Computed values

Meep, on r2SCAN predicts that rhombohedral YScO2 in R-3m has a wire-grid extinction ratio (ER) at λ = 248 nm of 6.9 dB and a wire-grid polarizer transmittance at 248 nm of 60 %.